Computed values

Q: What does DFT-HSE06 give for TlNaAg₂Se₂ (P3̄m1)?
A: The computed minimum direct energy gap is 0.716 eV.